First-principles data

r2SCAN predicts that HgFeS<sub>2</sub> (space group I-42d) has a net magnetic moment of 0.00 μB per atom. PBE gives Sc<sub>2</sub>IrPt<sub>3</sub>Ga<sub>2</sub> (space group Pn-3m) a net magnetic moment of 0.00 μB per atom. r2SCAN gives Tm<sub>3</sub>YC<sub>2</sub>O<sub>2</sub> (space group R3m) (remark: 4f moments left out) a net magnetic moment of 0.00 μB per atom. PBE predicts that NpMn2Ge2 (space group I4/mmm) has a net magnetic moment of 0.03 μB per atom.